compound; space group; case; method; result
intermetallic Fe₂CoNi; P4/mmm; keeping the Fe₂NiPt lattice; SCAN+rVV10; "density of states within about 0.2 eV of the Fermi energy 0.940 states/eV per atom; mean carrier speed at the Fermi energy 3.660 10⁵ m/s; spin polarization P close to the Fermi level -71.52 %; highest spin moment of any atom 2.952 μB"
AlSrB₂O₆; R3̄; pressure: 8 GPa; MN12-L; density of states within about 0.2 eV of the Fermi energy 0.763 states/eV per atom
CoSn2; I4/mcm; -2.25% uniaxial strain along [001]; DFT-r2SCAN; "density of states within about 0.2 eV of the Fermi energy 0.416 states/eV per atom; strain energy 5.367 meV/atom; σ (uniaxial, tension positive) -4.460 GPa"
tin niobium sulfide Sn₂NbS₆; -; nanosheet; DFT-PBEsol; density of states within about 0.2 eV of the Fermi energy 0.200 states/eV per atom